Calculated properties

r²SCAN run on GePtSr₂(001) surface in P2₁/m, Sr-terminated, with Pt beneath finished: tensile surface stress averaged over directions = 0.9 N/m
r²SCAN run on Co3Ga4 in R-3m, (01-12) surface, ending in half a plane of Co over 2 Ga finished: tensile surface stress averaged over directions = 1.4 N/m